* amorphous InGaZnO4, Zn atom (bonded to 4 O; 3.84 Å from the defect) at interstitial H (charge +1; as a hydroxyl; nearest metals Ga at 2.4 Å, Zn at 2.6 Å, Ga at 2.6 Å, Ga at 3.1 Å and Zn at 3.1 Å): DFT-r2SCAN (remark: such values missed their lab check; a learned potential made the glass) ⁶⁷Zn NQCC (C_Q) 15.8 MHz, quadrupole asymmetry parameter η 0.80